crystal; symmetry; theory; remark; result
Zn5S2Se2Te; P-1; r2SCAN meta-GGA; doubtful: it includes the strain energy of another functional's geometry; ΔEf -0.52 eV per atom
monoclinic Na4K2I5Cl; C2/m; HSE06 hybrid DFT; -; "calculated minimum vertical band gap 4.500 eV; reciprocal of the direction-averaged inverse hole effective mass 0.986 m_e"